We ran Boltzmann equation in r2SCAN+rVV10 on monoclinic RhSnS (P2_1/c) (temperature: 300, grain: 50) and found that its mean lattice thermal conductivity at 300 K by the Boltzmann equation in r2SCAN is 15.64 W/(m K), its lattice thermal conductivity in its worst direction at 300 K by the Boltzmann equation in r2SCAN is 14.90 W/(m K), its ratio of the best direction's lattice thermal conductivity to the worst's at 300 K by the Boltzmann equation in r2SCAN is 1.12, its mean width of the phonons, as a share of their frequency, at 300 K by the Boltzmann equation in r2SCAN is 0.62 %, its share of the lattice thermal conductivity that is tunnelling between modes at 300 K by the Boltzmann equation in r2SCAN is 0.60 % and its mean lattice thermal conductivity in grains of 50 nm at 300 K by the Boltzmann equation in r2SCAN is 5.06 W/(m K).

When monoclinic PbZrO4 (P2/c) (temperature: 300, grain: 20) is calculated with Boltzmann equation in r2SCAN, the mean lattice thermal conductivity at 300 K by the Boltzmann equation in r2SCAN is 9.09 W/(m K), the lattice thermal conductivity in its worst direction at 300 K by the Boltzmann equation in r2SCAN is 6.97 W/(m K), the ratio of the best direction's lattice thermal conductivity to the worst's at 300 K by the Boltzmann equation in r2SCAN is 1.53, the mean width of the phonons, as a share of their frequency, at 300 K by the Boltzmann equation in r2SCAN is 1.73 %, the share of the lattice thermal conductivity that is tunnelling between modes at 300 K by the Boltzmann equation in r2SCAN is 4.01 % and the mean lattice thermal conductivity in r2SCAN at 300 K in grains of 20 nm is 3.65 W/(m K).

When monoclinic Mg2Sn2As3P (C2) (temperature: 300) is calculated with Boltzmann equation in r2SCAN, the mean lattice thermal conductivity at 300 K by the Boltzmann equation in r2SCAN is 12.76 W/(m K), the lattice thermal conductivity in its worst direction at 300 K by the Boltzmann equation in r2SCAN is 11.81 W/(m K), the ratio of the best direction's lattice thermal conductivity to the worst's at 300 K by the Boltzmann equation in r2SCAN is 1.19, the mean width of the phonons, as a share of their frequency, at 300 K by the Boltzmann equation in r2SCAN is 0.84 % and the share of the lattice thermal conductivity that is tunnelling between modes at 300 K by the Boltzmann equation in r2SCAN is 0.50 %.

When rhombohedral Lu6MoO12 (temperature: 300) is calculated with Boltzmann equation in r2SCAN, the mean lattice thermal conductivity at 300 K by the Boltzmann equation in r2SCAN is 3.11 W/(m K), the lattice thermal conductivity in its worst direction at 300 K by the Boltzmann equation in r2SCAN is 2.90 W/(m K), the ratio of the best direction's lattice thermal conductivity to the worst's at 300 K by the Boltzmann equation in r2SCAN is 1.22, the mean width of the phonons, as a share of their frequency, at 300 K by the Boltzmann equation in r2SCAN is 3.04 % and the share of the lattice thermal conductivity that is tunnelling between modes at 300 K by the Boltzmann equation in r2SCAN is 15.58 %.

When monoclinic Sr3Al2O6 (C2/c) (temperature: 300) is calculated with Boltzmann equation in r2SCAN, the mean lattice thermal conductivity at 300 K by the Boltzmann equation in r2SCAN is 2.15 W/(m K), the lattice thermal conductivity in its worst direction at 300 K by the Boltzmann equation in r2SCAN is 1.60 W/(m K), the ratio of the best direction's lattice thermal conductivity to the worst's at 300 K by the Boltzmann equation in r2SCAN is 1.86, the mean width of the phonons, as a share of their frequency, at 300 K by the Boltzmann equation in r2SCAN is 3.60 % and the share of the lattice thermal conductivity that is tunnelling between modes at 300 K by the Boltzmann equation in r2SCAN is 21.81 %.

When orthorhombic ZnBe2Se3 (Imm2) (temperature: 300) is calculated with Boltzmann equation in r2SCAN, the mean lattice thermal conductivity at 300 K by the Boltzmann equation in r2SCAN is 23.75 W/(m K), the lattice thermal conductivity in its worst direction at 300 K by the Boltzmann equation in r2SCAN is 19.98 W/(m K), the ratio of the best direction's lattice thermal conductivity to the worst's at 300 K by the Boltzmann equation in r2SCAN is 1.44 and the mean width of the phonons, as a share of their frequency, in r2SCAN at 300 K is 0.5 %.

When hexagonal Ti8Al4C3O (P6_3/mmc) (temperature: 300, grain: 20) is calculated with Boltzmann equation in r2SCAN (remark: without scattering by electrons; metallic, and in good metals electrons carry most of the heat; the lattice part leaves out scattering by electrons, so may be too high), the mean lattice thermal conductivity at 300 K by the Boltzmann equation in r2SCAN is 19.01 W/(m K), the lattice thermal conductivity in its worst direction at 300 K by the Boltzmann equation in r2SCAN is 16.58 W/(m K), the ratio of the best direction's lattice thermal conductivity to the worst's at 300 K by the Boltzmann equation in r2SCAN is 1.22 and the mean lattice thermal conductivity in r2SCAN at 300 K in grains of 20 nm is 6.18 W/(m K).

We ran Boltzmann equation in r2SCAN+rVV10 on tetragonal Zn4Se3S (I-42m) (temperature: 300) and found that its mean lattice thermal conductivity at 300 K by the Boltzmann equation in r2SCAN is 17.51 W/(m K), its lattice thermal conductivity in its worst direction at 300 K by the Boltzmann equation in r2SCAN is 17.10 W/(m K), its ratio of the best direction's lattice thermal conductivity to the worst's at 300 K by the Boltzmann equation in r2SCAN is 1.07, its mean width of the phonons, as a share of their frequency, at 300 K by the Boltzmann equation in r2SCAN is 1.24 % and its share of the lattice thermal conductivity that is tunnelling between modes at 300 K by the Boltzmann equation in r2SCAN is 1.14 %.

We ran Boltzmann equation in r2SCAN on orthorhombic ZnAlSbTe (Pmc2_1) (temperature: 300) and found that its mean lattice thermal conductivity at 300 K by the Boltzmann equation in r2SCAN is 12.24 W/(m K), its lattice thermal conductivity in its worst direction at 300 K by the Boltzmann equation in r2SCAN is 11.77 W/(m K), its ratio of the best direction's lattice thermal conductivity to the worst's at 300 K by the Boltzmann equation in r2SCAN is 1.11 and its mean width of the phonons, as a share of their frequency, in r2SCAN at 300 K is 0.7 %.

We ran Boltzmann equation in r2SCAN on wurtz-stannite AgCd2GaS4 and found that its mean lattice thermal conductivity at 300 K by the Boltzmann equation in r2SCAN is 1.98 W/(m K), its lattice thermal conductivity in its worst direction at 300 K by the Boltzmann equation in r2SCAN is 1.85 W/(m K), its ratio of the best direction's lattice thermal conductivity to the worst's at 300 K by the Boltzmann equation in r2SCAN is 1.11, its mean width of the phonons, as a share of their frequency, at 300 K by the Boltzmann equation in r2SCAN is 2.20 % and its share of the lattice thermal conductivity that is tunnelling between modes at 300 K by the Boltzmann equation in r2SCAN is 5.19 %.

We ran Boltzmann equation in r2SCAN on tetragonal AgCuZnSnTe4 (I-4) (temperature: 300) and found that its mean lattice thermal conductivity at 300 K by the Boltzmann equation in r2SCAN is 3.52 W/(m K), its lattice thermal conductivity in its worst direction at 300 K by the Boltzmann equation in r2SCAN is 3.36 W/(m K), its ratio of the best direction's lattice thermal conductivity to the worst's at 300 K by the Boltzmann equation in r2SCAN is 1.07 and its mean width of the phonons, as a share of their frequency, in r2SCAN at 300 K is 2.3 %.

When rhombohedral LiSbTeO6 (R3) (temperature: 300) is calculated with Boltzmann equation in r2SCAN, the mean lattice thermal conductivity at 300 K by the Boltzmann equation in r2SCAN is 19.30 W/(m K), the lattice thermal conductivity in its worst direction at 300 K by the Boltzmann equation in r2SCAN is 17.35 W/(m K), the ratio of the best direction's lattice thermal conductivity to the worst's at 300 K by the Boltzmann equation in r2SCAN is 1.34, the mean width of the phonons, as a share of their frequency, at 300 K by the Boltzmann equation in r2SCAN is 1.09 % and the share of the lattice thermal conductivity that is tunnelling between modes at 300 K by the Boltzmann equation in r2SCAN is 1.34 %.

When AgZn2InS4 (I-4) (temperature: 300) is calculated with Boltzmann equation in r2SCAN, the mean lattice thermal conductivity at 300 K by the Boltzmann equation in r2SCAN is 3.83 W/(m K), the lattice thermal conductivity in its worst direction at 300 K by the Boltzmann equation in r2SCAN is 3.26 W/(m K), the ratio of the best direction's lattice thermal conductivity to the worst's at 300 K by the Boltzmann equation in r2SCAN is 1.26, the mean width of the phonons, as a share of their frequency, at 300 K by the Boltzmann equation in r2SCAN is 1.52 % and the share of the lattice thermal conductivity that is tunnelling between modes at 300 K by the Boltzmann equation in r2SCAN is 2.40 %.

When CdAlSbSe (Pmn21) (temperature: 300) is calculated with Boltzmann equation in r2SCAN+rVV10, the mean lattice thermal conductivity at 300 K by the Boltzmann equation in r2SCAN is 6.20 W/(m K), the lattice thermal conductivity in r2SCAN with dispersion forces at 300 K in the worst direction is 4.78 W/(m K), the ratio of the lattice thermal conductivity in r2SCAN with dispersion forces at 300 K in the best direction to that in the worst is 1.6, the mean width of the phonons, as a share of their frequency, in r2SCAN with dispersion forces at 300 K is 1.2 % and the share of the lattice thermal conductivity that is tunnelling between modes at 300 K by the Boltzmann equation in r2SCAN is 0.88 %.

When orthorhombic MgGa2SiN4 (Pmn2_1) (temperature: 300, grain: 20) is calculated with Boltzmann equation in r2SCAN+rVV10, the mean lattice thermal conductivity at 300 K by the Boltzmann equation in r2SCAN is 76.51 W/(m K), the lattice thermal conductivity in its worst direction at 300 K by the Boltzmann equation in r2SCAN is 70.86 W/(m K), the ratio of the best direction's lattice thermal conductivity to the worst's at 300 K by the Boltzmann equation in r2SCAN is 1.14, the mean width of the phonons, as a share of their frequency, at 300 K by the Boltzmann equation in r2SCAN is 0.40 %, the share of the lattice thermal conductivity that is tunnelling between modes at 300 K by the Boltzmann equation in r2SCAN is 0.23 % and the mean lattice thermal conductivity in r2SCAN with dispersion forces at 300 K in grains of 20 nm is 8.7 W/(m K).

We ran Boltzmann equation in r2SCAN+rVV10 on tetragonal Zn2TeS (I-42d) (temperature: 300) and found that its mean lattice thermal conductivity at 300 K by the Boltzmann equation in r2SCAN is 14.01 W/(m K), its lattice thermal conductivity in its worst direction at 300 K by the Boltzmann equation in r2SCAN is 14.00 W/(m K), its ratio of the best direction's lattice thermal conductivity to the worst's at 300 K by the Boltzmann equation in r2SCAN is 1.00, its mean width of the phonons, as a share of their frequency, at 300 K by the Boltzmann equation in r2SCAN is 1.33 % and its share of the lattice thermal conductivity that is tunnelling between modes at 300 K by the Boltzmann equation in r2SCAN is 1.00 %.

When tetragonal Ga4SnSb2Se (I-4) (temperature: 300) is calculated with Boltzmann equation in r2SCAN+rVV10, the mean lattice thermal conductivity at 300 K by the Boltzmann equation in r2SCAN is 9.05 W/(m K), the lattice thermal conductivity in its worst direction at 300 K by the Boltzmann equation in r2SCAN is 8.43 W/(m K), the ratio of the best direction's lattice thermal conductivity to the worst's at 300 K by the Boltzmann equation in r2SCAN is 1.11, the mean width of the phonons, as a share of their frequency, at 300 K by the Boltzmann equation in r2SCAN is 1.00 % and the share of the lattice thermal conductivity that is tunnelling between modes at 300 K by the Boltzmann equation in r2SCAN is 0.94 %.

When BaTa2O6 (Pbam) (temperature: 300, grain: 20) is calculated with Boltzmann equation in r2SCAN, the mean lattice thermal conductivity at 300 K by the Boltzmann equation in r2SCAN is 4.69 W/(m K), the ratio of the best direction's lattice thermal conductivity to the worst's at 300 K by the Boltzmann equation in r2SCAN is 3.87, the mean width of the phonons, as a share of their frequency, at 300 K by the Boltzmann equation in r2SCAN is 2.79 %, the share of the lattice thermal conductivity that is tunnelling between modes at 300 K by the Boltzmann equation in r2SCAN is 10.10 % and the mean lattice thermal conductivity in r2SCAN at 300 K in grains of 20 nm is 3.11 W/(m K).

When orthorhombic ZnBe2Te3 (Imm2) (temperature: 300) is calculated with Boltzmann equation in r2SCAN+rVV10, the mean lattice thermal conductivity at 300 K by the Boltzmann equation in r2SCAN is 21.58 W/(m K), the lattice thermal conductivity in r2SCAN with dispersion forces at 300 K in the worst direction is 19.02 W/(m K), the ratio of the lattice thermal conductivity in r2SCAN with dispersion forces at 300 K in the best direction to that in the worst is 1.34, the mean width of the phonons, as a share of their frequency, in r2SCAN with dispersion forces at 300 K is 0.5 % and the share of the lattice thermal conductivity that is tunnelling between modes at 300 K by the Boltzmann equation in r2SCAN is 0.30 %.

We ran Boltzmann equation in r2SCAN on orthorhombic Hg2CdSe3 (Imm2) (temperature: 300, grain: 20) (remark: without scattering by electrons) and found that its mean lattice thermal conductivity at 300 K by the Boltzmann equation in r2SCAN is 0.61 W/(m K), its lattice thermal conductivity in its worst direction at 300 K by the Boltzmann equation in r2SCAN is 0.54 W/(m K), its ratio of the best direction's lattice thermal conductivity to the worst's at 300 K by the Boltzmann equation in r2SCAN is 1.28 and its mean lattice thermal conductivity in r2SCAN at 300 K in grains of 20 nm is 0.373 W/(m K).

When monoclinic InGaAl2O6 (C2/c) (temperature: 300, grain: 1) is calculated with Boltzmann equation in r2SCAN, the mean lattice thermal conductivity at 300 K by the Boltzmann equation in r2SCAN is 6.30 W/(m K), the lattice thermal conductivity in its worst direction at 300 K by the Boltzmann equation in r2SCAN is 5.41 W/(m K), the ratio of the best direction's lattice thermal conductivity to the worst's at 300 K by the Boltzmann equation in r2SCAN is 1.42, the mean width of the phonons, as a share of their frequency, at 300 K by the Boltzmann equation in r2SCAN is 2.38 %, the share of the lattice thermal conductivity that is tunnelling between modes at 300 K by the Boltzmann equation in r2SCAN is 8.20 % and the mean lattice thermal conductivity in grains of 1 nm at 300 K by the Boltzmann equation in r2SCAN is 1.18 W/(m K).

When tetragonal Hg2GeSiP4 (I-4) (temperature: 300, grain: 1) is calculated with Boltzmann equation in r2SCAN+rVV10, the mean lattice thermal conductivity at 300 K by the Boltzmann equation in r2SCAN is 2.67 W/(m K), the lattice thermal conductivity in its worst direction at 300 K by the Boltzmann equation in r2SCAN is 2.37 W/(m K), the ratio of the best direction's lattice thermal conductivity to the worst's at 300 K by the Boltzmann equation in r2SCAN is 1.19, the mean width of the phonons, as a share of their frequency, at 300 K by the Boltzmann equation in r2SCAN is 1.19 %, the share of the lattice thermal conductivity that is tunnelling between modes at 300 K by the Boltzmann equation in r2SCAN is 2.15 % and the mean lattice thermal conductivity in grains of 1 nm at 300 K by the Boltzmann equation in r2SCAN is 0.282 W/(m K).

We ran Boltzmann equation in r2SCAN on rhombohedral Y2CTe (R-3m) (temperature: 300) (remark: without scattering by electrons; metallic, and in good metals electrons carry most of the heat; the lattice part leaves out scattering by electrons, so may be too high) and found that its mean lattice thermal conductivity at 300 K by the Boltzmann equation in r2SCAN is 6.05 W/(m K), its lattice thermal conductivity in its worst direction at 300 K by the Boltzmann equation in r2SCAN is 5.39 W/(m K) and its ratio of the best direction's lattice thermal conductivity to the worst's at 300 K by the Boltzmann equation in r2SCAN is 1.37.

We ran Boltzmann equation in r2SCAN+rVV10 on orthorhombic SiTeS (Pbcm) (temperature: 300) (remark: relaxed again to a volume 8% smaller than its try's) and found that its mean lattice thermal conductivity at 300 K by the Boltzmann equation in r2SCAN is 3.00 W/(m K), its lattice thermal conductivity in its worst direction at 300 K by the Boltzmann equation in r2SCAN is 0.61 W/(m K), its ratio of the best direction's lattice thermal conductivity to the worst's at 300 K by the Boltzmann equation in r2SCAN is 12.68, its mean width of the phonons, as a share of their frequency, at 300 K by the Boltzmann equation in r2SCAN is 1.63 % and its share of the lattice thermal conductivity that is tunnelling between modes at 300 K by the Boltzmann equation in r2SCAN is 1.74 %.

When cubic Cu4ZrTe4 (P-43m) (temperature: 300) is calculated with Boltzmann equation in r2SCAN, the mean lattice thermal conductivity at 300 K by the Boltzmann equation in r2SCAN is 3.58 W/(m K), the lattice thermal conductivity in its worst direction at 300 K by the Boltzmann equation in r2SCAN is 3.58 W/(m K), the ratio of the best direction's lattice thermal conductivity to the worst's at 300 K by the Boltzmann equation in r2SCAN is 1.00 and the mean width of the phonons, as a share of their frequency, in r2SCAN at 300 K is 2.6 %.

We ran Boltzmann equation in r2SCAN on tetragonal AgZn2InTe4 (I-4) (temperature: 300) and found that its mean lattice thermal conductivity at 300 K by the Boltzmann equation in r2SCAN is 3.81 W/(m K), its lattice thermal conductivity in its worst direction at 300 K by the Boltzmann equation in r2SCAN is 3.74 W/(m K), its ratio of the best direction's lattice thermal conductivity to the worst's at 300 K by the Boltzmann equation in r2SCAN is 1.02, its mean width of the phonons, as a share of their frequency, in r2SCAN at 300 K is 1.6 % and its share of the lattice thermal conductivity that is tunnelling between modes at 300 K by the Boltzmann equation in r2SCAN is 2.25 %.

When tetragonal Ga4GeSb2Te (I-4) (temperature: 300) is calculated with Boltzmann equation in r2SCAN+rVV10, the mean lattice thermal conductivity at 300 K by the Boltzmann equation in r2SCAN is 13.36 W/(m K), the lattice thermal conductivity in its worst direction at 300 K by the Boltzmann equation in r2SCAN is 12.01 W/(m K), the ratio of the best direction's lattice thermal conductivity to the worst's at 300 K by the Boltzmann equation in r2SCAN is 1.17, the mean width of the phonons, as a share of their frequency, at 300 K by the Boltzmann equation in r2SCAN is 0.75 % and the share of the lattice thermal conductivity that is tunnelling between modes at 300 K by the Boltzmann equation in r2SCAN is 0.65 %.

We ran Boltzmann equation in r2SCAN+rVV10 on tetragonal AgMg2GaTe4 (I-42m) (temperature: 300, grain: 2) and found that its mean lattice thermal conductivity at 300 K by the Boltzmann equation in r2SCAN is 2.55 W/(m K), its lattice thermal conductivity in its worst direction at 300 K by the Boltzmann equation in r2SCAN is 2.46 W/(m K), its ratio of the best direction's lattice thermal conductivity to the worst's at 300 K by the Boltzmann equation in r2SCAN is 1.06, its mean width of the phonons, as a share of their frequency, at 300 K by the Boltzmann equation in r2SCAN is 1.57 %, its share of the lattice thermal conductivity that is tunnelling between modes at 300 K by the Boltzmann equation in r2SCAN is 2.90 % and its mean lattice thermal conductivity in grains of 2 nm at 300 K by the Boltzmann equation in r2SCAN is 0.332 W/(m K).

When monoclinic Mg2NbN3 (P2_1/c) (temperature: 300) is calculated with Boltzmann equation in r2SCAN, the mean lattice thermal conductivity at 300 K by the Boltzmann equation in r2SCAN is 6.82 W/(m K), the lattice thermal conductivity in r2SCAN at 300 K in the worst direction is 6.09 W/(m K), the ratio of the best direction's lattice thermal conductivity to the worst's at 300 K by the Boltzmann equation in r2SCAN is 1.21 and the mean width of the phonons, as a share of their frequency, at 300 K by the Boltzmann equation in r2SCAN is 2.11 %.

We ran Boltzmann equation in r2SCAN+rVV10 on BaSe2S (P21) (temperature: 300) and found that its mean lattice thermal conductivity at 300 K by the Boltzmann equation in r2SCAN is 1.63 W/(m K), its lattice thermal conductivity in its worst direction at 300 K by the Boltzmann equation in r2SCAN is 1.62 W/(m K), its ratio of the best direction's lattice thermal conductivity to the worst's at 300 K by the Boltzmann equation in r2SCAN is 1.03, its mean width of the phonons, as a share of their frequency, at 300 K by the Boltzmann equation in r2SCAN is 2.57 % and its share of the lattice thermal conductivity that is tunnelling between modes at 300 K by the Boltzmann equation in r2SCAN is 5.21 %.

When tetragonal Mg3ZnTe4 (I-42m) (temperature: 300) is calculated with Boltzmann equation in r2SCAN, the mean lattice thermal conductivity at 300 K by the Boltzmann equation in r2SCAN is 12.06 W/(m K), the lattice thermal conductivity in its worst direction at 300 K by the Boltzmann equation in r2SCAN is 11.90 W/(m K), the ratio of the best direction's lattice thermal conductivity to the worst's at 300 K by the Boltzmann equation in r2SCAN is 1.02, the mean width of the phonons, as a share of their frequency, at 300 K by the Boltzmann equation in r2SCAN is 0.94 % and the share of the lattice thermal conductivity that is tunnelling between modes at 300 K by the Boltzmann equation in r2SCAN is 0.73 %.

We ran Boltzmann equation in r2SCAN+rVV10 on tetragonal CdBeSe2 (I-42d) (temperature: 300) and found that its mean lattice thermal conductivity at 300 K by the Boltzmann equation in r2SCAN is 7.32 W/(m K), its lattice thermal conductivity in its worst direction at 300 K by the Boltzmann equation in r2SCAN is 6.32 W/(m K), its ratio of the best direction's lattice thermal conductivity to the worst's at 300 K by the Boltzmann equation in r2SCAN is 1.24, its mean width of the phonons, as a share of their frequency, at 300 K by the Boltzmann equation in r2SCAN is 0.88 % and its share of the lattice thermal conductivity that is tunnelling between modes at 300 K by the Boltzmann equation in r2SCAN is 1.56 %.